{"formula": "selenium", "sg": "P2₁2₁2₁, #19", "case": "neutral vacancy (site 2 of 4), 32-atom cell, from the pure elements", "xc": "HSE06+D3(BJ)", "remark": "doubtful: it includes the strain energy of another functional's geometry", "formation energy [eV]": 0.27}
{"formula": "Rh₃CuAl₂", "sg": "P4/mmm, #123", "case": "neutral copper-on-rhodium antisite defect (8-fold site), 24-atom cell, from the pure elements", "xc": "DFT-HSE06", "remark": "doubtful: it includes the strain energy of another functional's geometry", "formation energy [eV]": 0.64}
{"formula": "Sc2ZnAl3", "sg": "Pmm2", "case": "neutral Sc vacancy (next to 10 Al, 2 Sc and 2 Zn), 36-atom cell, from the pure elements", "xc": "DFT (LDA)", "remark": "doubtful: it includes the strain energy of another functional's geometry", "formation energy [eV]": 3.07}
{"formula": "ZrTi₂GeO₈", "sg": "Cm, #8", "case": "neutral titanium self-interstitial, 36-atom cell, from the pure elements", "xc": "DFT (LDA)", "remark": "doubtful: it includes the strain energy of another functional's geometry", "formation energy [eV]": -0.57}
{"formula": "Sc2Te3", "sg": "Immm", "case": "neutral F interstitial, 45-atom cell, Te-rich", "xc": "DFT-HSE06", "remark": "doubtful: it includes the strain energy of another functional's geometry", "formation energy [eV]": -2.19}
{"formula": "Y₂Cu₂P₃", "sg": "P1̄, #2", "case": "neutral phosphorus-on-copper antisite defect (site 2 of 2), 28-atom cell, from the pure elements", "xc": "AM05", "remark": "doubtful: it includes the strain energy of another functional's geometry", "formation energy [eV]": 1.99}
{"formula": "SrLaO", "sg": "P1̄, #2", "case": "neutral strontium-site vacancy (12-fold site), 36-atom cell, from the pure elements", "xc": "DFT-r2SCAN", "formation energy [eV]": 1.10}
{"formula": "CdZn7S7Se", "sg": "P3m1", "case": "neutral O interstitial, 48-atom cell, from the pure elements", "xc": "DFT-r2SCAN", "formation energy [eV]": 0.01}
{"formula": "YZr11", "sg": "P6/mmm", "case": "neutral Zr vacancy (next to 11 Zr), 36-atom cell, Zr-rich", "xc": "DFT-PBEsol", "formation energy [eV]": 1.13}
{"formula": "HfAuAl", "sg": "P63/mmc", "case": "neutral Hf vacancy, 36-atom cell, from the pure elements", "xc": "PET-OMat-S (machine-learned potential)", "remark": "doubtful: the cell's symmetry or starting geometry may have kept it from a lower structure", "formation energy [eV]": 1.16}
{"formula": "Mn₂Pd₉Ag", "sg": "P4/mmm, #123", "case": "neutral manganese-site vacancy, 48-atom cell, from the pure elements", "xc": "DFT-r2SCAN", "formation energy [eV]": 2.76}
{"formula": "RuOsSe₄", "sg": "P2/m, #10", "case": "neutral osmium-site vacancy, 24-atom cell, from the pure elements", "xc": "optPBE-vdW", "formation energy [eV]": 0.97}
{"formula": "Ba₃Ti₂PbO₉", "sg": "Amm2, #38", "case": "neutral barium-site vacancy (site 2 of 2), 30-atom cell, from the pure elements", "xc": "DFT-HSE06", "remark": "doubtful: it includes the strain energy of another functional's geometry", "formation energy [eV]": 10.44}
{"formula": "Ti₃Ta₂NbRu₆", "sg": "P3̄m1, #164", "case": "neutral niobium-on-ruthenium antisite defect (next to 1 Nb, 3 Ta and 4 Ti), 36-atom cell, from the pure elements", "xc": "OFR2", "remark": "doubtful: it includes the strain energy of another functional's geometry", "formation energy [eV]": -0.12}
{"formula": "Sn3Ge2Se10", "sg": "P-1", "case": "neutral Ge-on-Sn antisite (site 2 of 2), 30-atom cell, from the pure elements", "xc": "optB88-vdW", "remark": "doubtful: it includes the strain energy of another functional's geometry", "formation energy [eV]": 0.44}
{"formula": "YNiCuZn", "sg": "R3m, #160", "case": "neutral nickel-on-yttrium antisite defect, 32-atom cell, from the pure elements", "xc": "DFT-r2SCAN", "formation energy [eV]": 3.21}
{"formula": "sodium hexafluorogallate", "sg": "R3̄, #148", "case": "neutral sodium-site vacancy (site 1 of 2), 30-atom cell, from the pure elements", "xc": "DFT-r2SCAN", "formation energy [eV]": 7.08}
{"formula": "Nb₂Mo₃S₇Se₃", "case": "neutral niobium-on-selenium antisite defect (site 2 of 3) in a sheet, 30-atom cell, from the pure elements", "xc": "MS-PBEl", "remark": "doubtful: it includes the strain energy of another functional's geometry", "formation energy [eV]": 3.10}
{"formula": "HfNb11", "sg": "C2/m", "case": "neutral Hf-on-Nb antisite (site 2 of 5), 36-atom cell, Nb-rich", "xc": "r²SCAN+SOC", "remark": "doubtful: it includes the strain energy of another functional's geometry", "formation energy [eV]": -0.05}
{"formula": "YSc₃Zn₈", "sg": "P3m1, #156", "case": "neutral yttrium-on-zinc antisite defect (site 4 of 4), 36-atom cell, from the pure elements", "xc": "r²SCAN+SOC", "remark": "doubtful: it includes the strain energy of another functional's geometry", "formation energy [eV]": 1.66}
{"formula": "Sc₅Ir₃", "sg": "P6₃/mcm, #193", "case": "neutral oxygen interstitial defect, 32-atom cell, Ir-rich", "xc": "DFT-PBEsol", "formation energy [eV]": -5.59}
{"formula": "Sb₄Te₂Se", "sg": "C2/m, #12", "case": "neutral tellurium-site vacancy (site 1 of 2), 42-atom cell, from the pure elements", "xc": "N12", "remark": "doubtful: it includes the strain energy of another functional's geometry", "formation energy [eV]": 1.44}
{"formula": "AuCu₅", "sg": "Cmmm, #65", "case": "neutral gold-site vacancy, 36-atom cell, Au-rich", "xc": "DFT-r2SCAN", "formation energy [eV]": 1.53}
{"formula": "Ca₂Pd₃Zn", "sg": "R3̄m, #166", "case": "neutral palladium-on-zinc antisite defect, 24-atom cell, from the pure elements", "xc": "DFT (LDA)", "remark": "doubtful: it includes the strain energy of another functional's geometry", "formation energy [eV]": 0.12}